DFT results

IrAl3 [P63/mmc] by r2SCAN → volume 15 Å³ per atom
Ru2IrCo3Ni2 [Pmmm], +0.75% biaxial strain parallel to (001) by PET-OMat-S (machine-learned potential) → energy relative to the unstrained cell 1.340 meV/atom, mean in-plane stress, positive in tension 2.329 GPa
CoGa2O6 [Pnnm], non-spin-polarized by HSE06 → computed band gap 0.0 eV
HfZrV6N8 [Fmmm] by GFN1-xTB (tight binding) → volume 9 Å³ per atom
FeZn2 [I4/mmm], spin-parallel state by BEEF-vdW → magnetic moment 0.8 μB per atom
SrPt2AlGe [P4/nmm] by HLE17 → density of states within about 0.2 eV of the Fermi level 0.515 states/eV per atom
Au2CdZn [P4/mmm], started as P4/mmm by PBEsol → volume 17 Å³ per atom
VFe3 [I4/mmm] by r2SCAN (remark: doubtful) → density of states within about 0.2 eV of the Fermi level 0.443 states/eV per atom, mean Fermi velocity 4.415 10⁵ m/s, spin polarisation near the Fermi level -39.16 %, largest spin moment on one atom 2.707 μB
CoNi4Cu3 [P2/m], -1% biaxial strain parallel to (001) by HISS (remark: doubtful) → mean in-plane stress, positive in tension -2.798 GPa
Ba2Cu2AsSbF2 [P4mm] by PBEsol → density of states within about 0.2 eV of the Fermi level 0.348 states/eV per atom
Mg4RhPd2Ag [R-3m], +1.5% biaxial strain in the (11-20) plane by PBEsol → volume 16 Å³ per atom
Ga5P2AsSb2 [I-4m2] by MS-PBEl → computed smallest direct gap 0.495 eV